Calculated properties

| crystal | space group | system | functional | remark | result | expt. |
|---|---|---|---|---|---|---|
| (100) bismuth triselenide surface | No. 62 | film thickness 11.7 Å | MS2 | - | calculated E_gap 1.14 eV | bulk Bi2Se3 (tetradymite, R-3m): band gap = 0.27 eV (298 K) |
| rutile GeO2 | P42/mnm | Al substituting for Ge, 1 in 8 | GGA-PBEsol | doubtful: it includes the strain energy of another functional's geometry | substitutional energy -2.29 eV | - |
| NbReSi | P-62m | (10-10) surface, 6.0 Å film | GGA-PBE | - | electronic DOS in a window of about ±0.2 eV centered on the Fermi energy 1.015 states/eV per atom | - |
| perovskite potassium trifluoromagnesate | - | neutral vacancy on the magnesium sublattice (V_Mg), 40-atom supercell | r2SCAN meta-GGA | - | net μ_spin per cell 2 Bohr magnetons; highest spin magnetic moment among all atomic sites 0.230 Bohr magnetons | - |
| AlIn2Ga3N6 (aluminum indium gallium nitride) | No. 8 | - | MACE-MPA-0+D3(BJ) (machine-learned potential) | - | longitudinal wave speed cL in a polycrystal 6.618 km s⁻¹; vt (polycrystal) 3.706 km s⁻¹; Debye temperature from elastic constants 529.0 K | - |
| ordered Sn0.125Ge0.875 | No. 156 | - | GGA-PBEsol | - | length of lattice vector a 4.098 Å; lattice parameter c 13.40 Å | - |
| gray antimony (Sb) | - | substitutional arsenic (As_Sb), 1 in every 32 substituted | r²SCAN+rVV10 | doubtful | electronic DOS in a window of about ±0.4 eV centered on the Fermi energy 0.144 states/eV per atom | - |
| Cs3Sn2PbI9 (cesium tin lead iodide) | No. 164 | - | BLYP+D3 | - | me* 0.13 m_e | - |